First-principles data

CaZn2GaAl in F222, No. 22
functional: WC
average volume per atom: 18.7 Å³ per atom